Simulation summary

Formula & Symmetry & Case & Method & Result \\
\hline
K$_{3}$Ho(PO$_{4}$)$_{2}$ & P2$_{1}$/m, #11 & (10$\bar{1}$) slab, outermost layer 3 O, subsurface K & r²SCAN & displacement of surface oxygen atoms away from the middle of the slab -0.05 angstrom \\
AgBiF$_{4}$ & P4/mmm, #123 & (101) slab, outermost layer F, subsurface F and AgBi & r²SCAN & displacement of surface fluorine atoms away from the middle of the slab -0.23 angstrom \\
Zr$_{5}$C$_{4}$N & R$\bar{3}$m, #166 & (10$\bar{1}$1) slab, outermost layer half a layer of N, subsurface Zr & r²SCAN & displacement of surface nitrogen atoms away from the middle of the slab -0.34 angstrom \\
VPt$_{8}$ & I4/mmm, #139 & (301) slab, outermost layer VPt$_{8}$, subsurface VPt$_{8}$ & r²SCAN & displacement of surface vanadium atoms away from the middle of the slab -0.20 angstrom \\
HfFeGa$_{5}$ & P4/mmm, #123 & (112) slab, outermost layer 2 Ga, subsurface HfFeGa & r²SCAN & displacement of surface gallium atoms away from the middle of the slab 0.20 angstrom \\
Wadsley–Roth Nb$_{9}$O$_{21}$(PO$_{4}$) & I$\bar{4}$, #82 & (120) slab, outermost layer O, subsurface O, O, O and O & r²SCAN & displacement of surface oxygen atoms away from the middle of the slab 0.16 angstrom \\
Ca2AgSi3 & Fmmm & (010) surface, ending in half a plane of Ca over AgSi3 & r²SCAN & displacement of surface calcium atoms away from the middle of the slab -0.38 angstrom \\
Y$_{6}$Co$_{2}$Zn & Immm, #71 & (100) slab, outermost layer Y, subsurface Y and Y$_{2}$Co$_{2}$Zn & r²SCAN & displacement of surface yttrium atoms away from the middle of the slab -0.45 angstrom \\